First-principles data

Within optB88-vdW//rev-vdW-DF2, the cyclic adsorbate cyclo[CH(CH3)CH2CH2CH2CH2] on a Pt(111) slab (remark: the same calculation in rev-vdW-DF2 missed its lab check on binding energies) is found to have a harmonic ΔG_ads at 200 °C, 10 Pa of 0.31 eV, a harmonic ΔG_ads at 300 °C, 10 Pa of 0.56 eV and a harmonic ΔG_ads at 400 °C, 10 Pa of 0.81 eV.
a free-standing (111) film of 5 cation layers cut from cubic (Fm-3m) ZrO2 (at +1.5% biaxial strain, bare, held to its symmetry) was studied in r2SCAN+rVV10 (remark: not checked against measurements; keeps its phase only while its symmetry is held; the k-mesh can miss a band edge), where its χ (bulk CBM, two-surface average) equals 3.21 eV.
The Sb_Zn defect in wurtzite ZnO [P6_3mc, no. 186] (charge +3, atom: O with 1 Sb at 1.93 Å and 3 Zn at 2.08 to 2.16 Å, 1.9 Å from the defect) was studied in HSE06 ΔSCF on r2SCAN geometries (remark: such values missed their lab check), where its O 1s core-electron binding energy shift (ΔCEBE) relative to the pristine lattice equals 2.49 eV.
the reaction Co(CH3CH(CH2)CH3)(tmeda)Cl* + H* → Co(tmeda)Cl* + CH3CH(CH3)CH3* on Al/Co-terminated CoAl(110) (tmeda: tetramethylethylenediamine) was studied in RPBE//rev-vdW-DF2 (remark: this method puts whole depositions too far uphill; a bond is so stretched that an adsorbate may be little more than its pieces), where its ΔE_rxn (species adsorbed separately) equals -0.78 eV.
Heusler LiNi2Sn (structure optimized with r2SCAN) was studied in HSE06 + Boltzmann transport with a constant mean free path (remark: the same calculation in r2SCAN missed its lab check; the lattice has imaginary phonons at 295 K in one or more functionals), where its apparent carrier concentration from the magnitude of the mean Hall coefficient at 295 K equals 65.9 ×10²² cm⁻³ and its μH/λ at 295 K (mean free path λ in nm) equals 0.129 cm2/V·s.
electron-impact cracking of HSO2 gas to SO2⁺ + H + 2e⁻ was studied in CCSD(T)//ωB97X-D3(BJ) (remark: not checked against measurements), where its thermochemical onset at 0 K equals 12.99 eV.
the gas-phase dissociative ionization e⁻ + SiBr(NMe2)3 → SiBr(NMe2)2 + NMe2⁺ + 2 e⁻ was studied in r2SCAN-D4//ωB97X-D3(BJ) (remark: not checked against measurements; a ground state's spin is unsure; the ion is taken intact, though it has a lower isomer), where its thermochemical onset at 0 K equals 12.37 eV.
The Bi_Ga defect in wurtzite GaN [P6_3mc, no. 186] (uncharged defects, mean over crystal directions) was studied in r2SCAN + T-matrix and Boltzmann transport (remark: this method missed its lab check), where its phonon thermal conductivity at room temperature and a defect density of 1 × 10¹⁷ cm⁻³ equals 238 W m-1 K-1, its κL at room temperature with 1 × 10¹⁸ defects/cm³ equals 222 W m-1 K-1, its lattice thermal conductivity (LTC) with 1 × 10^19 defects/cm^3 at room temperature equals 171 W m-1 K-1 and its κph (T = 300 K, N_def = 1 × 10²⁰ cm⁻³) equals 79.6 W m-1 K-1.
An Al atom (bonded to 4 O at 1.74 to 1.79 Å; 4.3 Å into the amorphous Al2O3 from the SiO2/Al2O3 interface nearest the channel's upper face) in a stack of Al2O3/SiO2/(001) Si heterostructure was studied in PBEsol ΔSCF on HSE06 geometries (remark: atoms' shifts narrowly missed their lab check; one small model of the interface; a final state kept from drawing electrons into an empty level; the frozen core made Al's shifts 12% off in test molecules), where its ΔBE(Al 2p) vs. the amorphous Al2O3 interior mean equals -0.07 eV, its initial-state (IS) term of the Al 2p core-level shift (CLS) with the mean line inside the amorphous Al2O3 taken as zero equals -0.08 eV and its electronic relaxation contribution to the Al 2p BE shift from the average over interior aluminum atoms of the amorphous Al2O3 equals 0.01 eV.
An O atom (neighbours Ga at 1.86 Å (which has 4 O), Zn at 1.95 Å (4 O), Zn at 1.97 Å (4 O)) in amorphous In-Ga-Zn oxide (In:Ga:Zn = 2:2:1) (defect-free, quenched sample 5) was studied in LAK ΔSCF on r2SCAN geometries (remark: not checked against measurements; a learned potential made the glass), where its O 1s BE shift vs. mean O BE of the defect-free film equals -0.11 eV.
A self-supporting film (orientation (111), thickness 3.06 nm) of NiAl [Pm-3m, no. 221] (37 atomic layers thick, Al-terminated top and bottom, current in the [1-21] direction at 300 K) was studied in RPBE on rescaled r2SCAN geometries (remark: not checked against measurements), where its conductance per unit width in the ballistic limit (Fermi energy shifted by -0.2 eV) equals 28.7 G₀/nm, its conductance per unit width in the ballistic limit (Fermi energy shifted by -0.1 eV) equals 28.0 G₀/nm, its conductance per unit width in the ballistic limit (Fermi energy shifted by +0.1 eV) equals 26.1 G₀/nm and its conductance per unit width in the ballistic limit (Fermi energy shifted by +0.2 eV) equals 28.6 G₀/nm.
copper cluster (5 atoms) on SiO2 (α-cristobalite, (101) surface, 4.9 Si-H per nm²) (most stable isomer lying flat on the surface) was studied in r2SCAN+rVV10 (remark: the program warned about an electronic state; the flat form may be barely stable, or a saddle; the flat form isn't level), where its shortest Cu-Cu internuclear distance in the cluster equals 2.29 Å, its distance to the nearest surface H atom equals 1.67 Å, its net Bader charge of the cluster equals 0.04 e, its Σm_Hirshfeld over the cluster atoms (spin only) equals 1.0 μB and its adhesion energy from a single-point free-cluster reference at the supported geometry (positive if bound) equals 1.12 eV.
Within r²SCAN, a Zn atom (bonded to 4 O; 3.95 Å from the defect) at an O vacancy holding one H (charge +1; as H on metal; the missing O was bonded to 3 In and 1 Zn; nearest metals Zn at 2.2 Å, In at 2.2 Å, In at 2.3 Å, In at 2.3 Å and Zn at 3.4 Å) in amorphous indium zinc oxide with an atomic In:Zn ratio of 2:1 (remark: not checked against measurements; a learned potential made the glass; without the cell's charged background, about 0.2 eV higher per unit of positive charge; with the core hole its sign may differ) is found to have an initial-state Zn 1s core-level binding energy shift relative to the Zn average in the defect-free film of 0.22 eV and a Zn 1s binding energy shift in the initial-state approximation, relative to the same atom without the defect of -0.12 eV.
Pd2Al [Pnma, no. 62] was studied in RPBE//rev-vdW-DF2 (remark: counts from a falsely ferromagnetic state of an element), where its enthalpy of formation at 298 K (harmonic approximation) equals -0.805 eV atom⁻¹.
Within PBE0-D3(BJ), gaseous NbBr5 is found to have a d_min(Nb-Br), central atom to ligand of 2.417 Å, a longest Nb–Br distance from central atom to ligand of 2.469 Å, an IAO atomic charge at the Nb center of 1.08 e and a central-atom Nb charge from Bader charge analysis of 2.16 e.
Within DD-r2SCAN, the Hg_Si defect in zinc blende Si0.5Ge0.5 (chemically ordered alloy, total spin moment of 1 μ_B in the -1 charge state and 0 μ_B in the -2 charge state) (remark: such barriers missed their lab check, and real ones can be far lower) is found to have a classical electron-capture energy barrier from the crossing of the configuration-coordinate curves, initial charge -1 of 0.22 eV, a Marcus barrier height for electron trapping at the defect with charge -1 of 0.31 eV and a nonradiative hole capture barrier in the Marcus approximation, charge state -2 before capture of 0.62 eV.
Within PBE0-D3(BJ) on r2SCAN+rVV10 geometries, the reaction Si-CH3 + HBr → Si-Br + CH4 of one molecule with one Si-CH3 bond in hydrogenated amorphous silicon carbonitride (SiCN:H) with 39% H (modelled as Si36N22C28H54) (at one 1.87 Å bond picked for a low transition state, with the attacked Si bonded to 1 N and 3 C, and the leaving C to 3 H and 1 Si at angles of 111°, 111° and 112° to the bond) (remark: the same calculation in r2SCAN+rVV10 missed its lab check on reaction energies; the glass is a bond-switching model) is found to have an overall reaction energy from the separated molecule and glass to the reacted glass and gaseous by-product (negative if exothermic) of -1.36 eV.
Within rev-vdW-DF2//r2SCAN+rVV10, SiH2I2 adsorbed on a free monolayer of MoS2, with one top S in 16 missing (coverage 0.72 per nm², intact) (remark: not checked against measurements) is found to have an Ead (negative values indicate attraction to the surface) of -0.50 eV.
Within B2GP-PLYP-D3(BJ)//ωB97X-D3(BJ), the gas-phase dissociative ionization e⁻ + PhPO3H2 → C6H6O3P (SMILES [O]P(=O)(O)c1ccccc1) + H⁺ + 2 e⁻ (parent molecule: phenylphosphonic acid) (remark: not checked against measurements) is found to have a thermochemical onset at 0 K of 18.37 eV.
Within BEEF-vdW on rev-vdW-DF2 geometries, an ordered monolayer of the phosphonic acid C8H19O3P (R-PO(OH)2 → RPO3H* + ½ H2, R = octyl) on bare Co(0001) (remark: not checked against measurements; a small difference, which magnifies errors) is found to have a ΔE per added molecule (3.17 → 3.81 molecules/nm², ΔE < 0 favorable) of -0.8 eV and a ΔE per added molecule (3.81 → 4.76 molecules/nm², ΔE < 0 favorable) of -2.6 eV.
rutile TiO2 with 2 Ga for Ti and 1 O vacancy in 8 formula units (lowest arrangement found, (001) film at -2% biaxial strain, space group Cm, the ideal rutile cell's axes a ≤ b) was studied in PBEsol on r2SCAN+rVV10 geometries (remark: this method missed its lab check), where its optical dielectric constant along the a axis equals 6.26, its optical dielectric constant along the b axis equals 6.26 and its high-frequency relative permittivity parallel to the c axis equals 7.03.
Within r²SCAN, an O atom (bonded to 3 Ga; 2.56 Å from the defect) at interstitial H (charge -1; as H on metal; nearest metals Ga at 1.5 Å, Ga at 2.3 Å, Ga at 3.0 Å, Ga at 3.4 Å and Ga at 3.5 Å) in amorphous Ga2O3 (remark: such values missed their lab check; a learned potential made the glass; usually not the lowest form at this charge; includes a lasting rearrangement of the glass) is found to have a ¹⁷O quadrupolar coupling constant C_Q of 6.77 MHz and a quadrupole asymmetry parameter η of 0.43.
an O dangling bond (backed by one Si) near the interface of SiO2 on Si(001) (model 4) (3.1 Å into the amorphous SiO2 from interface 2) was studied in HSE (remark: one site in one model; shallow levels aren't counted; a metastable neutral radical may be missing), where its stable charge state throughout the Si band gap equals -1 e.
Within PBEsol (partly with r2SCAN force constants) + T-matrix and Boltzmann transport, the Te_Si defect in diamond cubic Si [Fd-3m, no. 227] (q = +1, 1 unpaired spin, defect density 1e20 cm⁻³, without phonon-carrier scattering) (remark: the same calculation in r2SCAN missed its lab check on dopants that give free carriers; leaves out scattering by the defect's spin or reorientation; from a small supercell, whose images affect the defect strongly; sensitive to a small gap between the defect's levels) is found to have a mean phonon-defect scattering rate τ⁻¹ at 1 THz from the mass perturbation VM alone of 0.51 ns⁻¹, a mean phonon-defect scattering rate τ⁻¹ at 1.5 THz from the mass perturbation VM alone of 4.0 ns⁻¹, a mean phonon-defect scattering rate τ⁻¹ at 2 THz from the mass perturbation VM alone of 30 ns⁻¹, a mean phonon-defect scattering rate τ⁻¹ at 3 THz from the mass perturbation VM alone of 140 ns⁻¹, a mean phonon-defect scattering rate τ⁻¹ at 4 THz from the mass perturbation VM alone of 53 ns⁻¹ and a mean phonon-defect scattering rate τ⁻¹ at 6 THz from the mass perturbation VM alone of 52 ns⁻¹.